First-principles data

NbWTa2P4 (#156)
functional: SevenNet-l3i5 (machine-learned potential)
modulus of rigidity (Hill average): 115.0 GPa
Young's modulus E in the Hill approximation: 295.6 GPa
stiffness matrix element C11: 308.0 GPa
stiffness matrix element C12: 138.8 GPa
stiffness matrix element C13: 190.8 GPa
stiffness matrix element C33: 482.7 GPa

Ta2LiNaO6 (#155)
functional: SevenNet-l3i5 (machine-learned potential)
stiffness matrix element C44: 75.61 GPa
Poisson's ratio from the Hill-averaged bulk and shear moduli: 0.252
longitudinal wave velocity of the polycrystalline aggregate: 5.873 km s⁻¹
v_t (polycrystal): 3.381 km s⁻¹
θ_D^el: 493.4 K

Cu3Zn3OS5 (P3m1), at 2 GPa
functional: PBE+D3(BJ)
volume strain ε_V: -4.128 %

Cu2Mg3O4Cl2 (#139), at a pressure of 6 GPa
functional: DFT (LDA)
cell volume per atom: 11.3 A^3/atom